Computed values

At the AMSET without the carriers' screening of phonons (r2SCAN's bands fitted to HSE06's, with spin-orbit coupling) level, ZnInAsSe (R3m) shows an AMSET-calculated hole mobility μ$_{h}$ at 600 K of 55 cm²/(V s), a p-type PF_max (AMSET, 600 K) of 10.9 μW/(cm K²), a Seebeck coefficient calculated with AMSET at 600 K and a hole concentration of 10¹⁹ cm⁻³ of 300 μV/K, a peak p-type ZT at 600 K with an assumed lattice thermal conductivity of 0.40, a hole mobility μ$_{h}$ at 600 K along the second-highest-mobility axis (AMSET) of 78 cm²/(V s) and an inverse hole lifetime due to polar phonons in the impurity-free crystal at 600 K of 73.1 per ps.
According to AMSET without the carriers' screening of phonons (r2SCAN's bands fitted to HSE06's, without spin-orbit coupling), Cu2InGaTeS3 (P1) (temperature: 600, bands: hse06, carriers: holes, doping: 19) has an AMSET-calculated hole mobility μ$_{h}$ at 600 K of 20 cm²/(V s), a hole mobility μ$_{h}$ at 600 K along the second-highest-mobility axis (AMSET) of 19 cm²/(V s), a fraction of hole scattering due to polar phonons in the pure crystal at 600 K of 94 %, an inverse hole lifetime due to polar phonons in the impurity-free crystal at 600 K of 100.4 per ps, a μ$_{p}$ from AMSET at 600 K and 10¹⁹ holes/cm³ of 15 cm²/(V s) and a p-type conductivity at p = 10¹⁹ cm⁻³ and 600 K (AMSET) of 24 S/cm.
At the AMSET without the carriers' screening of phonons (r2SCAN's bands fitted to HSE06's, with spin-orbit coupling) level, TlInS$_{2}$-III shows an AMSET-calculated hole mobility μ$_{h}$ at 600 K of 16 cm²/(V s), a p-type PF_max (AMSET, 600 K) of 5.9 μW/(cm K²), a Seebeck coefficient calculated with AMSET at 600 K and a hole concentration of 10¹⁹ cm⁻³ of 345 μV/K, a peak p-type ZT at 600 K with an assumed lattice thermal conductivity of 0.29, a hole mobility μ$_{h}$ at 600 K along the second-highest-mobility axis (AMSET) of 4 cm²/(V s) and an inverse hole lifetime due to polar phonons in the impurity-free crystal at 600 K of 237.3 per ps.
At the AMSET without the carriers' screening of phonons (r2SCAN's bands fitted to HSE06's, with spin-orbit coupling) level, MgZnSi2Sb4 (I-4) shows an AMSET-calculated hole mobility μ$_{h}$ at 600 K of 250 cm²/(V s), a Seebeck coefficient calculated with AMSET at 600 K and a hole concentration of 10¹⁹ cm⁻³ of 322 μV/K, a hole mobility μ$_{h}$ at 600 K along the second-highest-mobility axis (AMSET) of 232 cm²/(V s), an inverse hole lifetime due to polar phonons in the impurity-free crystal at 600 K of 15.1 per ps, a fraction of hole scattering due to polar phonons in the pure crystal at 600 K of 83 % and a p-type conductivity at p = 10¹⁹ cm⁻³ and 600 K (AMSET) of 215 S/cm.
According to AMSET without the carriers' screening of phonons (r2SCAN's bands fitted to HSE06's, with spin-orbit coupling), antiperovskite Mg3AsN (Pm-3m) has an AMSET-calculated hole mobility μ$_{h}$ at 600 K of 14 cm²/(V s), a p-type PF_max (AMSET, 600 K) of 7.1 μW/(cm K²), a Seebeck coefficient calculated with AMSET at 600 K and a hole concentration of 10¹⁹ cm⁻³ of 344 μV/K, a peak p-type ZT at 600 K with an assumed lattice thermal conductivity of 0.27, a hole mobility μ$_{h}$ at 600 K along the second-highest-mobility axis (AMSET) of 14 cm²/(V s) and an inverse hole lifetime due to polar phonons in the impurity-free crystal at 600 K of 194.4 per ps.
According to AMSET without the carriers' screening of phonons (r2SCAN's bands fitted to HSE06's, with spin-orbit coupling), Ag$_{2}$CdGeTe$_{4}$ (Pc, #7) (temperature: 600, bands: hse06, carriers: holes, doping: 19) has an AMSET-calculated hole mobility μ$_{h}$ at 600 K of 38 cm²/(V s), a hole mobility μ$_{h}$ at 600 K along the second-highest-mobility axis (AMSET) of 39 cm²/(V s), a fraction of hole scattering due to polar phonons in the pure crystal at 600 K of 90 %, an inverse hole lifetime due to polar phonons in the impurity-free crystal at 600 K of 65.2 per ps, a μ$_{p}$ from AMSET at 600 K and 10¹⁹ holes/cm³ of 31 cm²/(V s) and a p-type conductivity at p = 10¹⁹ cm⁻³ and 600 K (AMSET) of 50 S/cm.
At the AMSET without the carriers' screening of phonons (r2SCAN's bands fitted to HSE06's, with spin-orbit coupling) level, ordered CdTe$_{0.5}$Se$_{0.5}$ (P-4m2, #115) shows an AMSET-calculated hole mobility μ$_{h}$ at 600 K of 18 cm²/(V s), a p-type PF_max (AMSET, 600 K) of 9.1 μW/(cm K²), a Seebeck coefficient calculated with AMSET at 600 K and a hole concentration of 10¹⁹ cm⁻³ of 369 μV/K, a peak p-type ZT at 600 K with an assumed lattice thermal conductivity of 0.38, a hole mobility μ$_{h}$ at 600 K along the second-highest-mobility axis (AMSET) of 19 cm²/(V s) and an inverse hole lifetime due to polar phonons in the impurity-free crystal at 600 K of 144.6 per ps.
At the AMSET without the carriers' screening of phonons (r2SCAN's bands fitted to HSE06's, with spin-orbit coupling) level, Li2SrGeTe4 (I-42m) shows an AMSET-calculated hole mobility μ$_{h}$ at 600 K of 16 cm²/(V s), a p-type PF_max (AMSET, 600 K) of 3.9 μW/(cm K²), a Seebeck coefficient calculated with AMSET at 600 K and a hole concentration of 10¹⁹ cm⁻³ of 311 μV/K, a peak p-type ZT at 600 K with an assumed lattice thermal conductivity of 0.20, a hole mobility μ$_{h}$ at 600 K along the second-highest-mobility axis (AMSET) of 20 cm²/(V s) and an inverse hole lifetime due to polar phonons in the impurity-free crystal at 600 K of 195.8 per ps.
According to AMSET without the carriers' screening of phonons (r2SCAN's bands fitted to HSE06's, with spin-orbit coupling), spinel Lu$_{2}$CdSe$_{4}$ has an AMSET-calculated hole mobility μ$_{h}$ at 600 K of 8 cm²/(V s), a p-type PF_max (AMSET, 600 K) of 6.2 μW/(cm K²), a Seebeck coefficient calculated with AMSET at 600 K and a hole concentration of 10¹⁹ cm⁻³ of 401 μV/K, a peak p-type ZT at 600 K with an assumed lattice thermal conductivity of 0.30, a hole mobility μ$_{h}$ at 600 K along the second-highest-mobility axis (AMSET) of 8 cm²/(V s) and an inverse hole lifetime due to polar phonons in the impurity-free crystal at 600 K of 259.9 per ps.
According to AMSET without the carriers' screening of phonons (r2SCAN's bands fitted to HSE06's, with spin-orbit coupling), CdIn$_{2}$GeN$_{4}$ (I-42m, #121) has an AMSET-calculated hole mobility μ$_{h}$ at 600 K of 10 cm²/(V s), a p-type PF_max (AMSET, 600 K) of 20.3 μW/(cm K²), a Seebeck coefficient calculated with AMSET at 600 K and a hole concentration of 10¹⁹ cm⁻³ of 506 μV/K, a peak p-type ZT at 600 K with an assumed lattice thermal conductivity of 0.75, a hole mobility μ$_{h}$ at 600 K along the second-highest-mobility axis (AMSET) of 10 cm²/(V s) and an inverse hole lifetime due to polar phonons in the impurity-free crystal at 600 K of 127.8 per ps.
According to AMSET without the carriers' screening of phonons (r2SCAN's bands fitted to HSE06's, with spin-orbit coupling), InI$_{2}$ (Pnna, #52) has an AMSET-calculated hole mobility μ$_{h}$ at 600 K of 0.0 cm²/(V s), a p-type PF_max (AMSET, 600 K) of 0.5 μW/(cm K²), a Seebeck coefficient calculated with AMSET at 600 K and a hole concentration of 10¹⁹ cm⁻³ of 464 μV/K, a peak p-type ZT at 600 K with an assumed lattice thermal conductivity of 0.03, a hole mobility μ$_{h}$ at 600 K along the second-highest-mobility axis (AMSET) of 0.0 cm²/(V s) and an inverse hole lifetime due to polar phonons in the impurity-free crystal at 600 K of 1373.3 per ps.
According to AMSET without the carriers' screening of phonons (r2SCAN's bands fitted to HSE06's, with spin-orbit coupling), Ag$_{2}$HgSiTe$_{4}$ (I-4, #82) (temperature: 600, bands: hse06, carriers: holes, doping: 19) has an AMSET-calculated hole mobility μ$_{h}$ at 600 K of 27 cm²/(V s), a hole mobility μ$_{h}$ at 600 K along the second-highest-mobility axis (AMSET) of 25 cm²/(V s), a fraction of hole scattering due to polar phonons in the pure crystal at 600 K of 92 %, an inverse hole lifetime due to polar phonons in the impurity-free crystal at 600 K of 103.9 per ps, a μ$_{p}$ from AMSET at 600 K and 10¹⁹ holes/cm³ of 24 cm²/(V s) and a p-type conductivity at p = 10¹⁹ cm⁻³ and 600 K (AMSET) of 39 S/cm.